First-principles data

Formula  Space group  Method  Lattice parameter a [Å]  Lattice parameter b [Å]  Lattice parameter c [Å]  Angle between the b and c axes [°]  β [°]  Unit-cell parameter γ [°]
Tl₄Nb₂S₁₁  No. 2  PBE0  8.197  9.194  13.342  72.11  88.76  84.45